- CuInSiTe3Se (space group P1, triclinic): r²SCAN directionally averaged hole effective mass (harmonic mean) 0.281 m_0
- TaVPd2Al2 (space group P-4m2, tetragonal): DFT-LDA G_VRH 62.36 GPa, Young's modulus (Voigt–Reuss–Hill average) 166.1 GPa, c11 257.7 GPa, c12 103.0 GPa, c13 132.4 GPa, c33 229.4 GPa
- YZn5 (space group F-43m, cubic): HSE enthalpy of formation -0.15 eV per atom
- InGaPBi (space group P3m1, trigonal): AM05 volume 28.9 Å3/atom
- BaNa2La (space group P4/mmm, tetragonal): BLYP (remark: without LO-TO splitting) ω_max(Γ) 128 cm⁻¹
- HfZrBr5Cl (space group Cm, monoclinic): MS1 (remark: doubtful: it includes the strain energy of another functional's geometry) enthalpy of formation -1.53 eV per atom
- caesium tellurate (Cs2TeO4) (space group I-42m, tetragonal): DFT-LDA c33 15.52 GPa, c44 0.35 GPa, polycrystalline Poisson's ratio ν (Hill average) 0.466, longitudinal wave velocity of the polycrystalline aggregate 2.317 km/s, aggregate shear-wave velocity VS 0.582 km/s, ΘD (elastic) 63.03 K
- La2Sc2InN5 (space group R3m, rhombohedral), lattice parameters set to Y2Sc2InN5 values: HISS calculated direct band gap 1.474 eV
- Li2ZnGeS2Se2 (space group C2, monoclinic): MS-PBEl calculated direct band gap 2.090 eV
- BaLa2Ga3 (space group P4/mmm, tetragonal), lattice parameters set to CaLa2Ga3 values: r²SCAN density of electronic states g(E) within roughly 0.2 eV on either side of the Fermi level 0.678 states/eV per atom
- PNO2F6 (space group C2/m, monoclinic): r²SCAN+D3(BJ) lowest zone-centre optic mode frequency (negative when imaginary) 47.25 cm⁻¹
- CsRbIn2I6 (space group Cm, monoclinic), lattice parameters set to CsRbIn2Br6 values: HSE calculated direct band gap 2.658 eV